Q: What does TM give for a H_O center in zircon-type ZrSiO4 (1 in 24) (remark: doubtful: it includes the strain energy of another functional's geometry)?
A: The substitution energy is 6.47 eV.

Task: estimate the rVV10 result for As substituting for P in NaAg2PS4 (I-42m) (1 in 4).
Answer: substitution energy 0.94 eV

Task: estimate the DFT-r2SCAN result for a Sb_Te center in NaInSeTe (Cc) (1 in 8) (remark: doubtful: it includes the strain energy of another functional's geometry).
Answer: substitution energy 1.73 eV

Q: What does PET-OMat-S (machine-learned potential) give for a Se_Te center (site 1 of 2) in Sc4SbTe3 (C2/m) (1 in 18)?
A: The substitution energy is -0.67 eV.

Task: estimate the r²SCAN+D3(BJ)-ATM+SOC result for a Bi_Se center (site 5 of 5) in ordered Hf0.8Zr0.2SSe (Cm) (1 in 10) (remark: doubtful: it includes the strain energy of another functional's geometry).
Answer: substitution energy 2.79 eV

Q: What does rVV10 give for Sb substituting for W in WMoSe2Te2 (P-3m1) (1 in 6)?
A: The substitution energy is 2.70 eV.

Q: What does DFT-r2SCAN give for an In_Ga center in Ca5GaGe2 (I4/mcm) (1 in 4)?
A: The substitution energy is -0.32 eV.

Task: estimate the DFT-r2SCAN result for La substituting for Y in Mg7Y3Ru (P63/mmc) (1 in 12).
Answer: substitution energy 0.08 eV

Task: estimate the DFT (LDA) result for a Pt_Ag center in MgAg2In (Fm-3m) (1 in 16) (remark: doubtful: it includes the strain energy of another functional's geometry).
Answer: substitution energy -1.15 eV

Task: estimate the DFT-PBEsol result for a Hf_Y center in YNi3Zn2 (Cmmm) (1 in 6).
Answer: substitution energy 0.53 eV

Q: What does optB88-vdW give for a Bi_Sb center (site 2 of 2) in SbS2 (C2/m) (1 in 12) (remark: doubtful: it includes the strain energy of another functional's geometry)?
A: The substitution energy is -0.31 eV.

Task: estimate the SevenNet-0 (machine-learned potential) result for a Li_Pd center in MgPd2Ag (P4/mmm) (1 in 16).
Answer: substitution energy -0.06 eV

Task: estimate the DFT-HSE06 result for Cu substituting for Zn in Ca3Ni2Zn2Sb4 (P-3m1) (1 in 6).
Answer: substitution energy 0.51 eV

Q: What does DFT (LDA) give for a Tl_In center (site 2 of 3) in Hf6In5Sb (Cmmm) (1 in 15) (remark: doubtful: it includes the strain energy of another functional's geometry)?
A: The substitution energy is 0.51 eV.

Q: What does DFT (LDA) give for a Bi_Nb center (site 1 of 2) in Ti3Nb2VN6 (Pmm2) (1 in 8) (remark: doubtful: it includes the strain energy of another functional's geometry)?
A: The substitution energy is 7.84 eV.

Task: estimate the r²SCAN+rVV10+SOC result for a Si_Ge center in LaIr2GeP (Cmme) (1 in 6) (remark: doubtful: it includes the strain energy of another functional's geometry).
Answer: substitution energy -0.51 eV